HSE06 gives K3AsTeS3 (Pnma, no. 62) an average volume per atom of 33.1 Å³/atom.
r²SCAN predicts that ZnTa2N4 (P2_12_12_1, no. 19) has an average volume per atom of 11.9 Å³/atom.
r²SCAN predicts that ScWGe2 (Cmmm, no. 65) has an average volume per atom of 17.3 Å³/atom.
r²SCAN predicts that ScAu2Al2 (Pbcm, no. 57) (ISPIN = 1) has an average volume per atom of 17.6 Å³/atom.